DFT results

## β-Si₃N₄(0001) covered with NH₂ (6.0 nm⁻²) and NH (6.0 nm⁻²), band of the N-H stretch of weakly hydrogen-bonded NH bonded to two Si (one mode per cell) at the reacting site after the step Ru(chd)(CO)3 → Ru(chd)(CO)2* + CO (chd = 1,3-cyclohexadiene), 1.5 nm² per periodic cell
r2SCAN+rVV10 results
remark: such values missed their lab check in r2SCAN+rVV10; the product may have lower forms
band position (harmonic approximation): 3457 cm-1
harmonic wavenumber with deuterium substituted for hydrogen: 2525 cm-1

## amorphous SiO2 with 4.1 OH per nm², band of the C-H stretch of CH3 bonded to C (one mode per cell) at the reacting site before the step (O)2Hf(NEtMe)2* + H2O → (O)2Hf(NEtMe)(OH)* + HNEtMe (earlier: Hf(NEtMe)4 binds at O-H and loses NEtMe as HNEtMe, then the grafted group loses NEtMe as HNEtMe to another O-H), 1.5 nm² cell
DFT (PBEsol) results
remark: such values missed their lab check in r2SCAN+rVV10; one small patch, and a learned potential made the glass
band position (harmonic approximation): 2999 cm-1

## 2H-WS₂, C–Mo complex (C(S)–Mo(W)), 2H polytype, at the measured lattice, charge 0, Cs symmetry, local vibrational mode: the 5th highest of 5, mostly of atoms other than the defect's C, in a phonon gap
DFT (r2SCAN) results
remark: its lab check passed, but had no case like this
harmonic wavenumber ν̃: 201 cm-1

## c-Si, B–Mn complex (B(Si)–Mnᵢ), charge 0, Cs but nearly C3v symmetry, local vibrational mode: the highest of 3
RPBE at r2SCAN's lattice results
harmonic vibrational frequency (64-site supercell, single k-point): 651 cm-1

## Ge-I, P–Si complex (P(Ge)–Si(Ge)), at the measured lattice, charge +1, C3v symmetry, local vibrational mode: the highest of 3, shared by the defect's Si and P
hybrid DFT (HSE06) results
harmonic vibrational frequency (64-site supercell, single k-point): 397 cm-1

## amorphous InGaZnO₄ with a surface OH density of 6.9 nm⁻², band of the O-H stretch of hydrogen-bonded OH bonded to Ga and In (one mode per cell) at the reacting site before the step O-ZrCl3* + H2O → O-ZrCl2(OH)* + HCl (earlier: ZrCl4 binds at O-H and loses Cl as HCl), 1.2 nm² per periodic cell
r2SCAN+rVV10 results
remark: such values missed their lab check in r2SCAN+rVV10; one small patch, and a learned potential made the glass; other bonds also changed, which the equation doesn't show
band position (harmonic approximation): 3370 cm-1
harmonic wavenumber with deuterium substituted for hydrogen: 2458 cm-1

## clean Mo(110) surface, band of the bend of CH bonded to two C and three Mo (mixed with the C-C stretch of C bonded to three C and Mo; the 4th highest in wavenumber of 4 such; one mode per cell) at the reacting site after the step Pt(MeCp)Me3 → Pt(MeCp)Me2* + Me*, 1.1 nm² per periodic cell
DFT (PBEsol) results
remark: such values missed their lab check in r2SCAN+rVV10; other bonds also changed, which the equation doesn't show; the product may have lower forms
band position (harmonic approximation): 898 cm-1

## m-HfO₂, Nb–Si complex (Nb(Hf)–Si(Hf)), charge 0, C1 symmetry, local vibrational mode: the highest of 2, mainly a stretch of O-Si
PBEsol at r2SCAN's lattice results
remark: its lab check passed, but had no case like this
harmonic wavenumber ν̃: 911 cm-1